Gd₂Zn₁₇ intermetallic (R-3m) by SevenNet-0 (machine-learned potential) → formation energy per atom -0.25 eV per atom
TaSi5C3Ge3 (P3m1) by PET-OMAD-S (machine-learned potential) → formation energy per atom 0.29 eV per atom
sodium lithium mercury telluride NaLiHg₂Te₂ (P-3m1) by revTPSS (remark: doubtful: it includes the strain energy of another functional's geometry) → formation energy per atom -0.34 eV per atom
Hf₃LaBaLiO₉ (P3m1) by MACE-MPA-0 (machine-learned potential) → formation energy per atom -3.42 eV per atom
CuGeO2 (P4/nmm) by MACE-MPA-0 (machine-learned potential) (remark: doubtful: it includes the strain energy of another functional's geometry) → formation energy per atom -0.87 eV per atom
CrFePt₂Cd₂ intermetallic (R3m) by r2SCAN (remark: not the ground state; doubtful: it includes the strain energy of another functional's geometry) → formation energy per atom 0.05 eV per atom
LiBiTeO6 (Imma) by PBEsol → formation energy per atom -1.05 eV per atom
Au5In (Pmm2) by PBE (remark: doubtful: it includes the strain energy of another functional's geometry) → formation energy per atom 0.00 eV per atom
niobium vanadium carbide NbVC (P3m1) by PBE → formation energy per atom -0.48 eV per atom
cobalt gold silicide CoAuSi₂ (Pmn2₁) by PBE → formation energy per atom -0.13 eV per atom
scandium lead niobium oxide ScPb₂NbO₆ (Pmm2) by PBE (remark: doubtful: it includes the strain energy of another functional's geometry) → formation energy per atom -2.27 eV per atom
AlSn intermetallic (R-3m) by PBE → formation energy per atom 0.20 eV per atom
rubidium samarium manganese sulfide RbSmMnS₃ (Cmcm) by PBE → formation energy per atom -1.69 eV per atom
ordered Ta₀.₅Nb₀.₅Co₂ (F-43m), spin-polarized, FM by PBE (remark: doubtful: it includes the strain energy of another functional's geometry) → formation energy per atom -0.17 eV per atom
palladium nickel silicide PdNiSi (F-43m) by LDA → formation energy per atom -0.21 eV per atom
ZnMg₃SSe₃ (R3m) by revTPSS (remark: doubtful: it includes the strain energy of another functional's geometry) → formation energy per atom -1.17 eV per atom
WAs (P63mc) by PBE → formation energy per atom 0.45 eV per atom
MgAu₃ intermetallic (Pm-3m) by r2SCAN → formation energy per atom -0.40 eV per atom
lithium niobium bismuth oxide Li₂NbBiO₆ (R3) by r2SCAN (remark: doubtful: it includes the strain energy of another functional's geometry) → formation energy per atom -1.96 eV per atom
IrNiGe2 (P21/m) by PET-OMat-S (machine-learned potential) → formation energy per atom -0.32 eV per atom
InSc₃O₄Se₂ (Amm2) by MACE-MPA-0 (machine-learned potential) → formation energy per atom -2.49 eV per atom
hafnium ruthenium nickel silicide Hf₂RuNiSi₂ (R-3m) by PET-OMat-S (machine-learned potential) → formation energy per atom -0.35 eV per atom
CdSiAs₂ (cadmium silicon arsenide) (Aem2) by SCAN (remark: doubtful: it includes the strain energy of another functional's geometry) → formation energy per atom -0.12 eV per atom; vs experimental value: CdSiAs2 (I-42d): formation enthalpy = -74.5 kJ/mol
strontium aluminum titanium oxide SrAl₂TiO₆ (R32) by LAK → formation energy per atom -3.10 eV per atom
RbYOSe (Pmm2) by PBE → formation energy per atom -1.98 eV per atom
ordered PtS₀.₅Se₁.₅ (P2/m) by LAK (remark: doubtful: it includes the strain energy of another functional's geometry) → formation energy per atom -0.42 eV per atom
L12 Cu₃Pd (Pm-3m) by MACE-MPA-0 (machine-learned potential) → formation energy per atom -0.11 eV per atom
GaAlO3 (I4/mcm) by revPBE (remark: doubtful: it includes the strain energy of another functional's geometry) → formation energy per atom -1.84 eV per atom
PbSe (lead selenide) (P6₃/mmc) by LDA (remark: doubtful: it includes the strain energy of another functional's geometry) → formation energy per atom -0.37 eV per atom; vs experimental value: PbSe (Fm-3m): formation enthalpy = -98.5 kJ/mol (298.15 K, mean of electrochemical cell and calorimetry values)
ordered Sc₀.₅In₀.₅N (C2/c) by WC → formation energy per atom -1.16 eV per atom
RuNi₂Al₆ intermetallic (P-3m1) by LDA → formation energy per atom -0.38 eV per atom
ordered Ga₀.₅Al₀.₅Sb (Cm), Cm ordering, 56% unlike pairs by SCAN (remark: doubtful: it includes the strain energy of another functional's geometry) → formation energy per atom -0.18 eV per atom